Simulation summary

With rev-vdW-DF2, we obtain for interstitial nitrogen beneath the stepped Ru(101̄5) surface (5 N adatoms per cell (4.9 nm⁻²), the most weakly bound one moved to its preferred site between 2.15 and 4.3 Å deep while the rest remain adsorbed) a lowest of three vibrational eigenfrequencies with only the N atom free to move of 644 cm^-1, a median of the three nitrogen vibration frequencies in the rigid-lattice approximation of 650 cm^-1 and a wavenumber ν̃ of the highest of three localised nitrogen vibrations in a static lattice of 778 cm^-1.

With DFT-PBEsol, we obtain for zb-ZnO:Ca with Ca on 16.7% of cation sites (zero pressure, one Zn₄₀Ca₈O₄₈ SQS) (remark: not checked against measurements) an a-axis length of 4.640 Å.

Calculations on an Al vacancy near the interface of Al2O3 on Al0.25Ga0.75N(0001) (3.4 Å into the Al0.25Ga0.75N from interface 1, the Ga face, (0001), of Al0.25Ga0.75N against Al2O3, at a site bonded to 4 N) with DFT-r2SCAN (remark: one site in one model; one charge is only metastable; the defect moves or rebonds away from this site; the same calculation in HSE06 missed its lab check) yield a (+4/+3) charge transition level above the VBM of Al₀.₂₅Ga₀.₇₅N of -0.47 eV.

With DFT-HSE06, we obtain for the S-Cu pair (S_O–Cu_Zn) in zinc(II) oxide (most stable geometry for each charge state) (remark: not checked against measurements) an Ω_rel for q = +1 with E_F at the valence-band maximum of 12.4 Å^3, a defect relaxation volume in charge state +1 at E_F = E_CBM of 15.0 Å^3, a strain derivative of the defect formation energy, dE_f/dε, for biaxial tension in the (001) plane, q = +1, E_F at the VBM of -155 meV/%, a minimum ∂E_form/∂ε over orientations, uniaxial tension along [100] with lateral relaxation, charge state +1, Fermi level at E_v of -70 meV/% and an upper limit over orientations of the formation energy vs. tensile strain slope, uniaxial stress along [100], charge +1, Fermi energy at the valence band edge of -30 meV/%.